Computed values

According to GGA-PBEsol, the band of the symmetric C-H stretch of CH3 bonded to Si (3 modes per cell) at the reacting site before the step O-SiMe3* + HfCl4 → O-HfCl3* + SiMe3Cl (earlier: SiMe3(NMe2) binds at O-H and loses NMe2 as HNMe2) on α-cristobalite SiO2(101) with 4.9 single silanols per nm² (1.6 nm² cell) has a bond length averaged over the stretching bonds of 1.104 Å.